Calculated properties

compound, symmetry, theory, "κL,max/κL,min at 300 K (r2SCAN, BTE)", "lowest directional κL at 300 K (r2SCAN, phonon BTE) [W m-1 K-1]", r2SCAN BTE mode-averaged phonon linewidth normalized by frequency at 300 K [%], "r2SCAN BTE lattice thermal conductivity at 300 K, averaged over x, y and z [W m-1 K-1]"
Ga8BiAs7, F-43m, Boltzmann equation in r²SCAN, 1.00, 18.44, 0.53, 18.44